Calculated properties

[r2SCAN on r2SCAN+rVV10 geometries] clean TiN(100) slab, Ti atom (in Cl3Ti; bonded to 3 Cl, and to N and Ti of the surface) of the adsorbed product of the step TiCl4 → TiCl3* + Cl*, at a coverage of 0.86/nm² (remark: not fully relaxed in its magnetic state; the product may have lower forms): Bader charge of Ti (ground state) = 1.64 e, local spin moment of Ti (ground state) = 0.03 μB